Y$_2$GaSi$_2$ in C2/m | r²SCAN+D3(BJ) | DOS within ~0.4 eV of E$_F$ 0.426 states/eV per atom
Ba4PdP in P2/m | HSE | DOS within ~0.4 eV of E$_F$ 0.583 states/eV per atom
ScCu$_4$Sn in F$\bar{4}$3m | r²SCAN+SOC | DOS within ~0.4 eV of E$_F$ 0.565 states/eV per atom
TaVCu$_6$Zn$_4$ in I4/mmm | SOGGA | DOS within ~0.4 eV of E$_F$ 0.487 states/eV per atom
PdCuSn$_4$ in P4/mmm | GGA-PBEsol | DOS within ~0.4 eV of E$_F$ 0.407 states/eV per atom | highest Γ-point phonon frequency of the simulation cell 163.1 cm^-1
CoPtCu$_{10}$ in C2/m, at 6 GPa | WC | DOS within ~0.4 eV of E$_F$ 0.568 states/eV per atom | spin polarisation near the Fermi level -41.73 % | max. atomic spin moment m$_s$ 1.324 μB
Al$_3$NPSb in Cm | r²SCAN | DOS within ~0.4 eV of E$_F$ 0.115 states/eV per atom
AlB2-type HfB2 in P6/mmm | MN12-L | DOS within ~0.4 eV of E$_F$ 0.091 states/eV per atom
Ti$_3$C$_2$Ge in P6$_3$/mmc | HSE | DOS within ~0.4 eV of E$_F$ 0.257 states/eV per atom
Ca$_3$W$_2$As$_6$ in I4/mmm | LAK | DOS within ~0.4 eV of E$_F$ 0.530 states/eV per atom
Y$_6$BiO$_{12}$ in R$\bar{3}$, -4.5% biaxial strain in the (11-20) plane | r²SCAN | DOS within ~0.4 eV of E$_F$ 0.481 states/eV per atom | E$_{strain}$ 46.35 meV/atom | direction-averaged in-plane stress σ$_{ip}$ (positive for tension) -12.32 GPa
BaCuAg in Amm2 | GGA-PBEsol | DOS within ~0.4 eV of E$_F$ 0.446 states/eV per atom | highest Γ-point phonon frequency of the simulation cell 155.8 cm^-1 | ΔH$_{mix}$ relative to BaAg$_2$ (P6/mmm) and BaCu$_2$ (P6/mmm) 15.07 meV/atom
TiWCoCu in Pmmm | vdW-DF3-opt2 | DOS within ~0.4 eV of E$_F$ 0.905 states/eV per atom
NbMo$_3$S$_2$Se$_6$ in P3m1 | r²SCAN+D3(BJ) | DOS within ~0.4 eV of E$_F$ 0.207 states/eV per atom
BaSrIn$_2$N$_2$ in Imma | LDA | DOS within ~0.4 eV of E$_F$ 0.211 states/eV per atom
In5GaS8 in I-4, at 2 GPa | LDA | DOS within ~0.4 eV of E$_F$ 0.240 states/eV per atom
Ta$_2$Fe$_2$MoNi in C2/m | LDA | DOS within ~0.4 eV of E$_F$ 1.114 states/eV per atom | spin polarisation near the Fermi level 3.33 % | max. atomic spin moment m$_s$ 0.508 μB
ZrV$_2$N$_3$ in P4/mmm, on the lattice of ZrTi2N3 | GGA-PBEsol | DOS within ~0.4 eV of E$_F$ 0.815 states/eV per atom | spin polarisation near the Fermi level 21.32 % | max. atomic spin moment m$_s$ 0.705 μB
Ba2RuCdO6 in C2/m | r²SCAN | DOS within ~0.4 eV of E$_F$ 0.356 states/eV per atom | spin polarisation near the Fermi level 98.53 % | highest Γ-point phonon frequency of the simulation cell 743.4 cm^-1 | max. atomic spin moment m$_s$ 1.204 μB
Hf$_2$ZrTi$_3$N$_6$ in C2/m, at 9 GPa | GGA-PBEsol | DOS within ~0.4 eV of E$_F$ 0.365 states/eV per atom
MnCu in P4/mmm, on the lattice of MnPd | r²SCAN | DOS within ~0.4 eV of E$_F$ 0.496 states/eV per atom | highest Γ-point phonon frequency of the simulation cell 194.8 cm^-1 | max. atomic spin moment m$_s$ 4.238 μB
ZrRuIrIn in I$\bar{4}$m2 | GGA-PBEsol | DOS within ~0.4 eV of E$_F$ 0.228 states/eV per atom | highest Γ-point phonon frequency of the simulation cell 229.6 cm^-1
MnVCo$_6$Ga$_4$ in C2/m | mBEEF (remark: doubtful) | DOS within ~0.4 eV of E$_F$ 0.472 states/eV per atom | spin polarisation near the Fermi level 6.17 % | max. atomic spin moment m$_s$ 3.403 μB
Sr$_2$Au$_4$ZnAgAl$_4$ in C2/m | HSE | DOS within ~0.4 eV of E$_F$ 0.278 states/eV per atom
Ni$_3$PdSi$_8$ in Pm$\bar{3}$m | HSE | DOS within ~0.4 eV of E$_F$ 0.207 states/eV per atom
Al$_6$MoWCo$_4$ in I4/mmm | AM05 | DOS within ~0.4 eV of E$_F$ 0.664 states/eV per atom | max. atomic spin moment m$_s$ 0.001 μB
Mg3WN3 in Cmcm | r²SCAN | DOS within ~0.4 eV of E$_F$ 0.072 states/eV per atom
Y$_2$Rh$_4$AlGa$_3$ in Amm2 | r²SCAN | DOS within ~0.4 eV of E$_F$ 0.452 states/eV per atom | highest Γ-point phonon frequency of the simulation cell 361.9 cm^-1 | ΔH$_{mix}$ relative to YRh$_2$Ga$_2$ (I4/mmm) and YRh$_2$Al$_2$ (I4/mmm) -5.461 meV/atom
Mg2CuPt3Zn6 in Imm2 | GGA-PBEsol | DOS within ~0.4 eV of E$_F$ 0.328 states/eV per atom | Hill shear modulus 46.69 GPa | Young's modulus (Voigt–Reuss–Hill average) 124.0 GPa | highest Γ-point phonon frequency of the simulation cell 304.1 cm^-1 | ΔH$_{mix}$ relative to MgPt$_2$Zn$_3$ (P6/mmm) and MgCu$_2$Zn$_3$ (P6/mmm) -16.47 meV/atom | Poisson's ratio (Voigt–Reuss–Hill average) 0.329
RuCoNi$_2$Si$_8$ in P4/mmm | r²SCAN+SOC | DOS within ~0.4 eV of E$_F$ 0.299 states/eV per atom
Zr$_3$PdZn$_2$ in P4/mmm | HSE | DOS within ~0.4 eV of E$_F$ 0.629 states/eV per atom
Ta$_3$W$_3$Li$_4$ in Amm2 | HISS | DOS within ~0.4 eV of E$_F$ 0.558 states/eV per atom